| Crystal | Space group | Method | Modulus of rigidity (Hill average) [GPa] | Hill Young's modulus EH [GPa] | Single-crystal elastic constant C11 [GPa] | Single-crystal elastic constant C12 [GPa] | Single-crystal elastic constant C44 [GPa] |
|---|---|---|---|---|---|---|---|
| Ca1 Mg1 O8 Pt6 | #200 | MACE-MPA-0 (machine-learned potential) | 35.49 | 99.87 | 258.7 | 139.0 | 24.66 |